Simulation summary

Crystal, Symmetry, Functional, Remark, Net magnetic moment [μB/atom]
orthorhombic BaGeO(TeO3)2, Ama2, r²SCAN+rVV10, -, 0.00
orthorhombic YGaSi, Cmcm, r²SCAN, -, 0.00
Hg3WO4, C2/c, r²SCAN+U, -, 0.00
NaPd3H4, Pbam, r²SCAN, -, 0.00
cubic PdSbAs, P2_13, r²SCAN, -, 0.00
irarsite (IrAsS), P2_13, HSE06, -, 0.00
rhombohedral FeCrO3, R32, r²SCAN+U, -, 0.00
monoclinic CAsOF7, P2_1/m, rev-vdW-DF2, -, 0.00
tetragonal YAgTe2, P-42_1m, r²SCAN, -, 0.00
tetragonal SiSe2 (silicon diselenide), I-42d, r²SCAN, -, 0.00
monoclinic SmAcBe2O5, P2_1/c, r²SCAN, 4f moments left out, 0.00
tetragonal Ca3Zn2V3O12, I4_1/acd, r²SCAN+U, the magnetic order is undecided, 0.05
monoclinic HgV2O6 (mercury(II) metavanadate), C2/m, r²SCAN+D4, -, 0.00
LuAu2ScS4, Pmc21, r²SCANh, -, 0.00
rhombohedral Ti2Nb2C3Cl2, R3m, vdW-DF3-opt2, -, 0.00
hexagonal LaSi2 (lanthanum disilicide), P6/mmm, PBEsol, -, 0.00
orthorhombic Ti2TaN3, Immm, r²SCAN, -, 0.00
rhombohedral SnSb4As3, R3m, r²SCAN, -, 0.00
rhombohedral LiMoO3, R3c, r²SCAN, -, 0.00
CsTaS3, P63/mmc, r²SCAN+rVV10, -, 0.00
orthorhombic CuInP4, F222, r²SCAN, -, 0.00
cubic Fe2CoRu, Fm-3m, r²SCAN, -, 2.25
TaRe2B, Cmcm, PBEsol, -, 0.00
monoclinic SrIrO4, Cm, r²SCAN, -, 0.06
orthorhombic ScSI, Pmmn, r²SCAN, -, 0.00
cubic MnMo2O4, Fd-3m, r²SCAN+U, the magnetic order is undecided, 0.00
orthorhombic Gd2AsO2, Cmce, r²SCAN, -, 0.00
rhombohedral Na2PdAu3, R-3m, r²SCAN, -, 0.00
cubic Eu2FeH6, Fm-3m, r²SCAN, -, 1.56
cubic ErGa7, Fm-3m, r²SCAN, 4f moments left out, 0.00
monoclinic Rb2BaSnTe4, P2_1/c, r²SCANh, -, 0.00
orthorhombic Hf3Pd, Cmcm, r²SCAN, -, 0.00